Calculated properties

At the DFT (r2SCAN) level, the cubic intermetallic LaCu4Ag (111) surface [F-43m, no. 216] (another cut) shows a surface energy γ of 1.28 J/m^2.
At the DFT (r2SCAN) level, a (10-10)-oriented surface of hexagonal Cu3Ta7O19 (copper tantalum oxide) [P63/m, no. 176] shows a surface energy γ of 1.24 J/m^2.
At the r2SCAN+rVV10 level, the triclinic N2O7S3F6 (102) surface [P1, no. 1] shows a surface energy γ of 0.11 J/m^2.
At the DFT (r2SCAN) level, the tetragonal intermetallic Hf2RuPb2 (001) surface [I4/mmm, no. 139] shows a surface energy γ of 0.19 J/m^2.
At the DFT (r2SCAN) level, the hexagonal intermetallic ScTaFe4 (10-11) surface [P-6m2, no. 187] shows a surface energy γ of 2.54 J/m^2.
According to DFT (r2SCAN), the hexagonal OsB (30-31) surface has a surface energy γ of 3.44 J/m^2.
According to DFT (r2SCAN), the RhLuO3 perovskite (111) surface (remark: may be polar) has a surface energy γ of 1.99 J/m^2.
At the DFT (r2SCAN) level, the (0001) surface of NaLuPt6Ag2B2 [R3m] shows a surface energy γ of 1.06 J/m^2.